Calculated properties

| Compound | Symmetry | Theory | Cell volume per atom [Å³/atom] |
|---|---|---|---|
| 1T-silicon ditelluride | P-3m1, no. 164 | r2SCAN+D4 | 28.1 |